Computed values

| crystal | system | method | remark | reaction barrier from the adsorbed state [eV] | ETS relative to the separated reactants [eV] | reaction energy from the separated reactants to the adsorbed products [eV] | overall energy change of reaction from isolated reactants to isolated products [eV] | energy cost of desorbing the volatile by-product [eV] |
|---|---|---|---|---|---|---|---|---|
| amorphous HfO₂ surface with an OH density of 6.7 nm⁻² | reaction C8H17S* + H2O → OctSH + OH* at a full inhibitor layer of 1-octanethiol (bound by OctSH + OH* → C8H17S* + H2O; 4.2 per nm²), slab cell with a surface area of 1.19 nm² | ωB97M-V//r2SCAN+rVV10 | r2SCAN+rVV10 missed its lab check on layers' densities and losses; one patch of a glass that a learned potential made | 1.00 | -0.16 | -1.59 | 0.38 | 1.97 |